Calculated properties

Calculations on substitutional Sb on the Mo site in 2H-MoSe₂ (No. 194) (1-in-8 doping, with +3% equibiaxial strain parallel to (0001)) with LDA (remark: doubtful: the moment doesn't fit the electron count, so bands are partly filled on this k-mesh) yield a net spin magnetization integrated over the cell of 0.782 μB and a largest single-site spin moment (m_max) of 0.228 μB.

With PBE+D3(BJ), we obtain for substitutional N on the S site (site 1 of 3) in TiPb₂S₆ (No. 164) (16.7% N doping) (remark: doubtful: the moment doesn't fit the electron count, so bands are partly filled on this k-mesh) a net spin magnetization integrated over the cell of 0.890 μB and a largest single-site spin moment (m_max) of 0.365 μB.

Calculations on Bi substituting for Ge in Mg2GeSiN4 (Pc) (1 in 4) with PBE+D3 yield a net spin magnetization integrated over the cell of 1 μB and a largest single-site spin moment (m_max) of 0.233 μB.

With PBE, we obtain for substitutional Fe on the Al site (site 2 of 2) in Al₃BN₄ (No. 36) (site fraction 1/18) a net spin magnetization integrated over the cell of 5 μB and a largest single-site spin moment (m_max) of 3.279 μB.

With LDA, we obtain for substitutional Sb on the Se site (site 3 of 3) in Hf₂ZrS₃Se₃ (No. 156) (site fraction 1/12) (remark: doubtful: the moment doesn't fit the electron count, so bands are partly filled on this k-mesh) a net spin magnetization integrated over the cell of 0.555 μB and a largest single-site spin moment (m_max) of 0.103 μB.

Calculations on a neutral N vacancy in Si2N2O (Cmc21) (30-atom cell) with r²SCAN yield a net spin magnetization integrated over the cell of 1 μB and a largest single-site spin moment (m_max) of 0.181 μB.

With revPBE+D3, we obtain for a neutral Ca vacancy in CaCuF4 (I4/mcm) (24-atom cell) a net spin magnetization integrated over the cell of 2 μB and a largest single-site spin moment (m_max) of 0.347 μB.

With PBE, we obtain for a neutral B vacancy defect in CsBC₇ (No. 38) (36-atom supercell) a net spin magnetization integrated over the cell of 1 μB and a largest single-site spin moment (m_max) of 0.319 μB.

With PBE, we obtain for substitutional Bi on the Ni site in Ni₂SiO₄ (No. 227) (site fraction 1/8) a net spin magnetization integrated over the cell of 13 μB and a largest single-site spin moment (m_max) of 1.603 μB.

With PBE0, we obtain for substitutional N on the O site (site 5 of 6) in MgZn₅O₆ (No. 156) (16.7% N doping) (remark: doubtful) a net spin magnetization integrated over the cell of 0.280 μB and a largest single-site spin moment (m_max) of 0.210 μB.

With PBEsol+U, we obtain for substitutional S on the Cl site in H₄MnO₂Cl₂ (No. 12) (site fraction 1/8) (remark: not the ground state) a net spin magnetization integrated over the cell of 19 μB and a largest single-site spin moment (m_max) of 4.660 μB.

Calculations on Zn substituting for Li in Li2Se (Immm) (under +0.5% of biaxial strain in the (110) plane, 12.5% Zn) with WC (remark: doubtful: the moment doesn't fit the electron count, so bands are partly filled on this k-mesh) yield a net spin magnetization integrated over the cell of 0.538 μB and a largest single-site spin moment (m_max) of 0.127 μB.

Calculations on substitutional Ge on the N site in CuAu-ordered Al₀.₅Ga₀.₅N (No. 115) (site fraction 1/16) with r²SCAN+D3(BJ) yield a net spin magnetization integrated over the cell of 1 μB and a largest single-site spin moment (m_max) of 0.164 μB.

With PBE+D3(BJ), we obtain for substitutional C on the Ga site in beta-GaSe (site fraction 1/16) (remark: doubtful: the moment doesn't fit the electron count, so bands are partly filled on this k-mesh) a net spin magnetization integrated over the cell of 0.556 μB and a largest single-site spin moment (m_max) of 0.061 μB.

With PBE, we obtain for substitutional C on the N site (site 3 of 5) in GaAl₂B₂N₅ (No. 160) (6.67% C doping) (remark: doubtful) a net spin magnetization integrated over the cell of 1 μB.

Calculations on substitutional N on the O site (next to 1 In and 3 Zn) in MgZn₂In₂O₆ (No. 160) (5.56% N doping) with BLYP+D3 yield a net spin magnetization integrated over the cell of 0.998 μB and a largest single-site spin moment (m_max) of 0.351 μB.